First-principles data

AlGaO7Zn4 in P63/mmc | MACE-MPA-0 (machine-learned potential) | Hill-averaged shear modulus G_H 49.43 GPa | Young's modulus E in the Hill approximation 133.9 GPa | C11 215.0 GPa | C12 135.9 GPa | C13 103.1 GPa | C33 269.0 GPa